First-principles data

Within vdW-DF3-opt1, a (110) slab of TiRh2Al3 intermetallic (slab thickness of about 8 Å, surface indexed in the ordered cell) is found to have a workfunction of 4.67 eV.
Within PBEsol, the (010) orthorhombic CoSe2 surface (Pnnm) (8.6-Å-thick slab) is found to have a workfunction of 5.13 eV.
Within r²SCAN, the (010) orthorhombic lanthanum aluminum silicide La2AlSi surface (Amm2) (4.5-Å-thick slab) is found to have a workfunction of 2.90 eV.
The (110) facet of tetragonal ScZr5Zn4 intermetallic (P4/mmm) (4.6-Å-thick slab) was studied in r²SCAN, where its workfunction equals 3.70 eV.
The (100) surface of Sc2In3 (P4/m) (10.6 Å film) was studied in LDA, where its workfunction equals 4.01 eV.
Within PBEsol, the (110) facet of cubic VCr2Mn intermetallic (F-43m) (4.0-Å-thick slab) (remark: doubtful) is found to have a workfunction of 4.68 eV.
Within HSE06, the (100) tetragonal palladium gallium arsenide Pd7GaAs2 surface (I4/mmm) (3.9-Å-thick slab) is found to have a workfunction of 4.74 eV.
the (11-20) hexagonal tantalum niobium vanadium nitride Ta2NbVN4 surface (P-6m2) (4.3-Å-thick slab) was studied in r2SCAN+rVV10, where its workfunction equals 4.06 eV.